Simulation summary

r²SCAN run on HfZr5Rh6 (C2/m) finished: theoretical band gap with spin-orbit coupling = 0.00 eV
r2SCAN+rVV10 run on monoclinic La6Sb2Te3Se (C2/m) finished: theoretical band gap with spin-orbit coupling = 0.00 eV
r²SCAN run on cubic TaNb6Ir (Pm-3) finished: theoretical band gap with spin-orbit coupling = 0.00 eV
r2SCAN+rVV10 run on monoclinic Rb2CuAmCl6 (C2/m) finished: theoretical band gap with spin-orbit coupling = 0.00 eV
r²SCAN run on monoclinic Fe2Sb3As (Pm) finished: theoretical band gap with spin-orbit coupling = 0.00 eV
r²SCAN run on B19 TiAu (Pmma) finished: theoretical band gap with spin-orbit coupling = 0.00 eV
r²SCAN run on hexagonal Gd3Pt2In3 (P-62m) finished: theoretical band gap with spin-orbit coupling = 0.00 eV
r²SCAN run on tetragonal CuAuGe (P4/nmm) finished: theoretical band gap with spin-orbit coupling = 0.00 eV
r²SCAN run on tetragonal Ce2SbO2 (I4/mmm) finished: theoretical band gap with spin-orbit coupling = 0.00 eV
r²SCAN run on hexagonal Ti6AuAs2 (P-62m) finished: theoretical band gap with spin-orbit coupling = 0.00 eV
r²SCAN run on orthorhombic Ti3BBi (Cmcm) finished: theoretical band gap with spin-orbit coupling = 0.00 eV
r²SCAN run on monoclinic U6ON5 (C2/m) finished: theoretical band gap with spin-orbit coupling = 0.00 eV
r²SCAN run on LaPt4Zn (Cmmm) finished: theoretical band gap with spin-orbit coupling = 0.00 eV
HSE06 run on ScPt5As (P4/mmm) finished: theoretical band gap with spin-orbit coupling = 0.00 eV
r²SCAN run on hexagonal Mn2Te3 (P63/mcm) finished: theoretical band gap with spin-orbit coupling = 0.00 eV
r2SCAN+U run on orthorhombic PaU2O6 (Immm) finished: theoretical band gap with spin-orbit coupling = 0.00 eV